Calculated properties

| Compound | Space group | Functional | Spin-conserving E_g^dir (G0W0/HSE06) [eV] | Exchange splitting of the conduction band minimum from G0W0 on top of HSE06 [eV] | E_g (G0W0/HSE06) [eV] | Exchange splitting of the valence band maximum from G0W0 on top of HSE06 [eV] |
|---|---|---|---|---|---|---|
| lanthanum copper oxide | Cmce, no. 64 | G0W0 from HSE06 | 4.24 | 0.00 | 4.08 | 0.00 |